First-principles data

Formula; Space group; System; Method; Remark; Result
cubic Ge; Fd-3m; carbon at a substitutional germanium site at the extrinsic stacking fault on the (111) plane, charge 0; r²SCAN (VASP); not checked against measurements; "E_seg at the site nearest the fault plane, negative for binding 0.003 eV; E_seg at the most stable site near the fault, negative for binding -0.007 eV; Δγ per 1% of sites (dilute random solution estimate) -1.0 mJ/m²"
Si(001)-(2×1):Cl with rebonded SB steps; -; "reaction SiH4(g) + Cl* → H* + SiH3Cl(g) (exchange with a surface group; the two bonds swap partners) at a surface Si atom that is rebonded to a step, 4.73 nm² cell"; transition-state theory on ωB97M-V//r²SCAN+rVV10; not checked against measurements; "log10(rate/s⁻¹) per free site from the gas at 1 Torr, 400 °C -8.0; log10(rate/s⁻¹) per free site from the gas at 1 Torr, 600 °C -5.4; log10(rate/s⁻¹) per free site from the gas at 1 Torr, 800 °C -3.7; log10(rate/s⁻¹) per free site from the gas at 1 Torr, 1000 °C -2.5; log₁₀ of the first-order rate constant for reaction from the adsorbed state, in s⁻¹, at 400 °C -1.0; log₁₀ of the first-order rate constant for reaction from the adsorbed state, in s⁻¹, at 600 °C 2.0"
the gas-phase dissociative electron attachment e⁻ + BMe(NH2)2 → BMe(NH2)⁻ + NH2; -; -; PBE0-D3(BJ)//ωB97X-D3(BJ); not checked against measurements; thermodynamic threshold (T = 0 K) 5.44 eV
W; Im-3m; in tension along [111], other stresses relaxed; DFT-r2SCAN; -; transverse strain along [1-10] at 30% tensile strain -7.0 %
H overlayer of adatoms on Si-terminated Mo5Si3(110); -; 1.01 nm² cell; optB88-vdW//rev-vdW-DF2; not checked against measurements; "adsorbate formation energy averaged over the layer, 13.9 nm⁻², with the chemical potential set by H2(g) -0.16 eV; adsorbate formation energy averaged over the layer, 15.9 nm⁻², with the chemical potential set by H2(g) -0.12 eV; adsorbate formation energy averaged over the layer, 19.9 nm⁻², with the chemical potential set by H2(g) -0.05 eV; adsorbate formation energy averaged over the layer, 23.9 nm⁻², with the chemical potential set by H2(g) 0.04 eV"
tetragonal Hf2Hg; I4/mmm; r2SCAN structure; DFT-HSE06; the lattice has imaginary phonons at 295 K in one or more functionals; "Sharvin conductance per unit area through the (001) plane 0.282 ×10¹⁵ S/m²; Sharvin conductance per unit area through the (100) plane 0.495 ×10¹⁵ S/m²; Sharvin conductance per unit area through the (110) plane 0.552 ×10¹⁵ S/m²; Sharvin conductance per unit area through the (101) plane 0.483 ×10¹⁵ S/m²; Sharvin conductance per unit area through the (111) plane 0.541 ×10¹⁵ S/m²"
*SiI2 → *SiI + *I on the Ni/Si-terminated NiSi(111) facet; -; -; harmonic transition-state theory on optB88-vdW//rev-vdW-DF2; "the same calculation in rev-vdW-DF2 missed its lab check on barriers; the saddle has no imaginary mode on a rigid slab; the surface itself rearranges; the barrier may be too low, as DFT didn't follow the whole path"; "log10 of the site-normalized backward rate constant in s⁻¹ at unit coverages, 300 °C 4.6; log10 of the reactive sticking coefficient at 300 °C 0.0"
Si27C18O45H54 model of porous organosilicate glass (SiCOH) with two methyls for every three silicon atoms; -; one Xe atom, at one cell's lowest site, centred 3.01 Å from the nearest atom of the undisturbed glass, closest contact Xe to H 3.25 Å, at rest; r²SCAN+rVV10; the glass is a bond-switching model; "highest harmonic vibrational wavenumber of the guest in the rigid glass 40 1/cm; 2nd highest harmonic frequency from the guest-only partial Hessian 40 1/cm; 3rd highest harmonic vibrational wavenumber of the guest in the rigid glass 20 1/cm"
breaking of the V-O bond in a cluster model of V2O5, VO(OH)2-OVO(OH)2, on reaction with H3PO4 in the aqueous phase; -; 3 further explicit waters, etchant at 1 mol/L, an alternative to the lowest path found, a path on which the metal first binds the new group; ωB97M-V/C-PCM//B3LYP-D4; "this method missed its lab check; the metal has fewer neighbors than in many solids, so may react far more easily than its film; the metal may hold too few waters; ωB97M-V's barriers on metals are below measured ones; forms with a further bridge, which can be much lower, were left out"; Gibbs free energy barrier at 25 °C (largest rise from the reactants or any preceding minimum) 48.6 kJ/mol
bare Mo(110); -; inhibitor layer of methoxytrimethylsilane (bound by SiMe3(OMe) → SiC4H11O* + ½ H2), 1.54 nm² cell; rev-vdW-DF2//r²SCAN+rVV10; r2SCAN+rVV10 missed its lab check on layers' densities and losses; "differential reaction energy per molecule between coverages of 0 and 0.7 nm⁻² -1.12 eV; differential reaction energy per molecule between coverages of 0.7 and 1.3 nm⁻² -0.88 eV; differential reaction energy per molecule between coverages of 1.3 and 2 nm⁻² -1.24 eV; differential reaction energy per molecule between coverages of 2 and 2.6 nm⁻² -0.96 eV"
two-atom system of uncharged Fe and Se in free space; -; lowest electronic state found; scalar-relativistic r²SCAN; -; "gap from the lowest to the next electron configuration found with the atoms 1.3 Å apart 0.02 eV; gap from the lowest to the next electron configuration found with the atoms 1.4 Å apart 0.02 eV; gap from the lowest to the next electron configuration found with the atoms 1.5 Å apart 0.07 eV; gap from the lowest to the next electron configuration found with the atoms 1.8 Å apart 0.08 eV; gap from the lowest to the next electron configuration found with the atoms 2 Å apart 0.05 eV"
polar orthorhombic (Pca21) Hf0.5Zr0.5O2 with Gd on 6.25% of the cation sites and compensating vacancies on 1.56% of the O sites; -; clamped to the polar phase's (111) plane at -3% biaxial strain, in its own lowest orientation, one quasi-random Hf15Zr15Gd2O63 cell; HSE06 on r²SCAN+rVV10 geometries; "not checked against measurements; 4f levels left out"; "highest occupied electronic level measured from that of the polar Pca2_1 film, with energies lined up at the anions 0.00 eV; conduction-band-minimum shift from the polar Pca21 film's value, anion-aligned 0.01 eV"
electron-attachment-induced fragmentation of vapor-phase MnO2Cl into MnO2⁻ and neutral Cl; -; -; r²SCAN-D4//ωB97X-D3(BJ); "not checked against measurements; a ground state's spin is unsure"; thermodynamic threshold (T = 0 K) 1.39 eV
3C-GaP; -; W substitutional on Ga, net spin 1 μB at charge 0 and 0 μB at charge -1; HISS; such barriers missed their lab check, and real ones can be far lower; "classical barrier for electron capture at charge state 0 (configuration-coordinate diagram) 1.06 eV; Marcus-theory energy barrier to electron capture, initial charge 0 1.06 eV"
the reaction Al(Me-amd)I* → Al(Me-amd)* + I* on Al/Co-terminated CoAl(110); -; Me-amd: N,N'-dimethylacetamidinate; harmonic transition-state theory on r²SCAN+rVV10//rev-vdW-DF2; "the same calculation in rev-vdW-DF2 missed its lab check on barriers; a bond is so stretched that an adsorbate may be little more than its pieces; the slab's lower magnetic state isn't used"; "log10 of the forward rate constant in s⁻¹ at 200 °C 10.4; log10 of the forward rate constant in s⁻¹ at 300 °C 10.7; log10 of the forward rate constant in s⁻¹ at 400 °C 10.9"
α-Al2O3; R-3c; Zr on Al's site next to interstitial H, charge 0, atom: O with 3 Al at 1.85 to 1.95 Å and 1 Zr at 2.02 Å, 2.0 Å from the defect; HSE06 ΔSCF on r²SCAN geometries; such values missed their lab check; O 1s core-level shift relative to the perfect crystal -0.02 eV
amorphous phase of In-Ga-Zn-O with 5:1:3 cation stoichiometry; -; O atom (bonded to 3 In at 2.07 to 2.16 Å), defect-free, quenched sample 2; LAK on r²SCAN geometries; "such values missed their lab check; a learned potential made the glass"; ¹⁷O NMR quadrupolar coupling parameter C_Q 3.70 MHz
amorphous HfO2 with 6.7 OH/nm²; -; "reaction Ru(tmm)(CO)3 → Ru(tmm)(CO)2* + CO (Ru(tmm)(CO)3 = tricarbonyl(trimethylenemethane)ruthenium) at a full inhibitor layer of (dimethylamino)trimethylsilane (bound by SiMe3(NMe2) + H* → SiC3H9* + C2H7N; 2.5 per nm²), 1.19 nm² cell, gas at 10 Pa"; transition-state theory on r²SCAN+rVV10; "not checked against measurements; a higher saddle may lie on the way; an unconfirmed saddle; one patch of a glass that a learned potential made; with estimated vibrations"; "E_a(from adsorbed state, 250 °C) in the Arrhenius rate law 2.93 eV; log10 of the attempt frequency for reaction from the adsorbed state in s⁻¹ at 250 °C 13.2; base-10 logarithm of the unimolecular rate constant from the adsorbed state in s⁻¹ at 250 °C -15.0; log10 of the backward rate constant (s⁻¹) at 250 °C 7.4; log10 of the reactive uptake coefficient at 250 °C -26.7"
interstitial O at the 180° domain wall on (010) in polar orthorhombic (Pca21) Hf0.5Zr0.5O2; -; with the tetragonal pattern kept and the polar layers in register, cations ordered in planes that alternate along c, charge -2, defect at (0, 0, 0.5) of the non-polar parent's cell, one defect per 53 Å² of wall, wall moving with oxygen staying in its cation tetrahedron; PBEsol on r²SCAN+rVV10 geometries; not checked against measurements; energy barrier for moving the defect-free domain wall over the same wall area 0.127 eV
F_Ir defect 4.4 Å beneath the Al/Ir-terminated (110) surface of IrAl; -; -; r²SCAN+rVV10 on rescaled rev-vdW-DF2 geometries; the same calculation in rev-vdW-DF2 missed its lab check on pure metals; E_sub (F from HF(g) − ½H2(g), Ir to Ir(s)) 3.01 eV
C2H4 on CH/Rh(111) at a precoverage of 4.0 CH/nm²; -; 1.01 nm² cell; rev-vdW-DF2; -; "shortest adsorbate-to-substrate C–Rh bond distance 2.16 Å; longest C-H bond length in the adsorbate 1.10 Å; C–C bond length in the adsorbate 1.41 Å"
free-standing ZrO2 slab (parent phase: polar orthorhombic Pca21, orientation: (011), cation layers: 8); -; polar axis c, with 3 HF taken up on each face per 38 Å² cell; one-shot HSE06 on r²SCAN+rVV10 orbitals and geometries; "not checked against measurements; includes the effect of the field from its faces' net charge; rough, as the bare film leaves this phase"; energy of adsorption on the initially bare film, per HF (negative when energetically favoured) -1.493 eV
Pca2₁ HfO2 with 18.8% La on cation sites, compensated by vacancies on 4.69% of O sites; -; stress-free, one quasi-random Hf26La6O61 cell; DFT-PBEsol; the polar phase is strongly distorted; "mean strain-clamped static permittivity, electronic plus ionic 24.3; static k value along the long a-axis at fixed strain 23.4; static dielectric constant along b at fixed strain 23.9; static dielectric tensor component ε_33 at fixed strain, with 3 along the polar axis c 25.5"
amorphous InGaZnO4; -; "O atom (bonded to 1 In and 2 Zn; 3.82 Å from the defect) at interstitial H (charge -1; as a hydroxyl; nearest metals Ga at 2.4 Å, Ga at 2.4 Å, Zn at 2.6 Å, Zn at 3.1 Å and Zn at 3.1 Å)"; DFT-r2SCAN; "not checked against measurements; a learned potential made the glass; metals trap two of the electrons, and in HSE06 such forms are almost never as stable as charge +1; includes a lasting rearrangement of the glass; without the cell's charged background, about 0.2 eV higher per unit of positive charge; with the core hole its sign may differ"; "initial-state O 1s binding energy relative to the average for oxygen in the defect-free film -0.61 eV; O 1s binding energy shift in the initial-state approximation, relative to the same atom without the defect 0.05 eV"
gaseous BMe(OEt)⁺; -; singlet, cation of: ethoxo(methyl)boron; ωB97X-D3(BJ); -; E_ZPE 3.028 eV
gas-phase dissociation ZrEtCl2⁺ → ZrEtCl⁺ + Cl; -; -; ωB97M-V//ωB97X-D3(BJ); not checked against measurements; reaction energy for dissociation at 0 K 4.89 eV
a-InGaO (In:Ga = 1:1); -; "O atom (bonded to 2 In and 1 Ga; 3.23 Å from the defect) at interstitial H (charge +1; as a hydroxyl; nearest metals Ga at 2.4 Å, In at 2.7 Å, In at 2.8 Å, Ga at 3.1 Å and Ga at 3.3 Å)"; DFT-r2SCAN; "such values missed their lab check; a learned potential made the glass"; "¹⁷O NMR quadrupolar coupling parameter C_Q 5.20 MHz; η (EFG) 0.12"
Ce-doped polar orthorhombic HfO2 (Pca2₁) with Ce on 25% of cation sites; -; stress-free, one quasi-random Hf24Ce8O64 cell, single domain, axis 1 the long one and 3 along the polarization as counted from fluorite; DFT-PBEsol; not checked against measurements; "d33 piezoelectric coefficient -2.2 pm/V; d31 piezoelectric coefficient -0.5 pm/V; d32 piezoelectric coefficient -1.4 pm/V; d15 piezoelectric coefficient -0.6 pm/V; d24 piezoelectric coefficient 9.5 pm/V; substrate-clamped piezoelectric response d33,f along c -2.90 pm/V"
gaseous InH(NMe2); -; name: (dimethylamido)hydridoindium; r²SCAN-D4//ωB97X-D3(BJ); not checked against measurements; "VIE 7.64 eV; adiabatic ionization energy (AIE) 6.57 eV; VEA 1.06 eV; adiabatic electron affinity (AEA) 1.60 eV; VDE (anion) 1.81 eV"
O_i defect in amorphous In-Ga oxide, cation ratio In:Ga = 1:5; -; at a site where it rests at charge 0 as a peroxide ion, with O bonded to Ga at 1.93 Å, Ga at 2.01 Å, and O bonded to Ga at 1.94 Å, Ga at 2.18 Å, Fermi level at the conduction band minimum, against ½O2; DFT-r2SCAN; "a learned potential made the glass; not checked against measurements, and a related check on crystals missed; one site in one model"; "formation energy of the defect in the 0 charge state 0.91 eV; formation energy of the defect in the -2 charge state -1.59 eV"
ZrSi2-type LuGe2; -; r2SCAN structure, axes c < a < b; DFT-r2SCAN; -; average carrier speed at the Fermi level 8.84 ×10⁵ m/s
reaction of SiH2Cl2 with HCl to form SiHCl3 and H2 in the gas phase; -; -; transition-state theory with Eckart tunneling on PBE0-D3(BJ)//ωB97X-D3(BJ); the same calculation in ωB97M-V missed its lab check on rates; "log10 k at 100 °C (high-pressure limit, k in cm³ molecule⁻¹ s⁻¹) -31.9; log10 k at 200 °C (high-pressure limit, k in cm³ molecule⁻¹ s⁻¹) -27.9; log10 k at 300 °C (high-pressure limit, k in cm³ molecule⁻¹ s⁻¹) -25.2; log10 k at 400 °C (high-pressure limit, k in cm³ molecule⁻¹ s⁻¹) -23.3"